r²SCAN predicts that a complex of carbon incorporated on the oxygen sublattice and titanium incorporated on the hafnium sublattice in m-HfO₂ has a lowest energy found relative to the nearest pair (charge -2, 4.6 Å apart) of 0.65 eV and a lowest energy found relative to the nearest pair (charge -2, 4.92 Å apart) of 0.62 eV.